First-principles data

Ga2AlP2As (space group P3m1), (0001) plane strained biaxially by +1.2% by PBEsol+D3(BJ) → strain energy 3.425 meV per atom, average in-plane stress (tensile positive) 2.158 GPa
SrAg4Sb2 (space group R-3m), +2% uniaxial strain parallel to [11-20] by PET-OMat-S (machine-learned potential) → strain energy 0.967 meV per atom, uniaxial stress (tension positive) 0.726 GPa
arsenopyrite-type FeAsTe, -1% uniaxial strain parallel to [010] by PET-OMat-S (machine-learned potential) → strain energy 1.257 meV per atom, uniaxial stress (tension positive) -2.209 GPa
BaCu2GeSe4 (space group I222), -1.5% biaxial strain in the (001) plane by rev-vdW-DF2 → strain energy 2.484 meV per atom, average in-plane stress (tensile positive) -0.974 GPa
MgCdHg4Te6 (space group P3m1), +1% biaxial strain in the (0001) plane by DFT-PBEsol → strain energy 1.552 meV per atom, average in-plane stress (tensile positive) 0.706 GPa
Y2Ni2Te (space group P-6m2), (0001) plane strained biaxially by -2% by SevenNet-0 (machine-learned potential) → strain energy 6.660 meV per atom, average in-plane stress (tensile positive) -2.378 GPa
Sn7Se2Te5 (space group C2/m), +4.5% shear strain between [100] and [010] by DFT (LDA) → strain energy 10.81 meV per atom, shearing stress 2.652 GPa
Cd2Hg3S3Se2 (space group Imm2), (001)-plane biaxial strain: +2.4%, cell clamped out of plane by PET-OMat-S (machine-learned potential) → strain energy 9.416 meV per atom, average in-plane stress (tensile positive) 2.120 GPa